Computed values

formula & case & theory & shortest nonbonded distance from H of the adsorbed species to Cu of the substrate surface [angstrom] \\
\hline
B(OMe)3 adsorbed on bare Cu(111) & coverage 1.14 per nm², intact & r²SCAN+rVV10 & 2.49 \\